DD-RSH-CAM gives WSTe [R3m] (-1% biaxial strain in the (0001) plane) a calculated band gap E_g of 1.07 eV.

WC predicts that HfRu2Si [Fm-3m] has a calculated band gap E_g of 0.18 eV.

DD-r2SCANH predicts that Gd2Si2O7 [C2/m] (at 10 GPa) has a calculated band gap E_g of 7.66 eV.

HISS+SOC predicts that CsSiTe3 [P-1] has a calculated band gap E_g of 2.01 eV.

HSE06 gives Cs2RbPF6 [Fm-3m] (on the lattice of Cs2RbAsF6) a calculated band gap E_g of 5.09 eV.

HSE06 predicts that Ba2IrCu [R3m] has a calculated band gap E_g of 0.00 eV.

evGW0@r2SCAN predicts that PbLa2TiO6 [R-3] has a calculated band gap E_g of 3.27 eV.

DD-r2SCANH gives YTaO4 [I4_1/amd] (on the lattice of YVO4) a calculated band gap E_g of 7.49 eV. In experiments on unstrained YTaO4 (phase not stated), the optical gap is 5.0 eV (luminescence excitation spectrum).

rSCAN predicts that Sc3Se2S [Immm] (+1% uniaxial strain along [001]) has a calculated band gap E_g of 0.00 eV.

HSE12s gives Zn2InN [P6_3/mmc] (on the lattice of Mg2InN) a calculated band gap E_g of 0.00 eV.

HSE06 gives W2GaC [P6_3/mmc] (at 1.5 GPa) a calculated band gap E_g of 0.00 eV.

PBEsol gives LaYPd4Al2 [P-6m2] a calculated band gap E_g of 0.00 eV.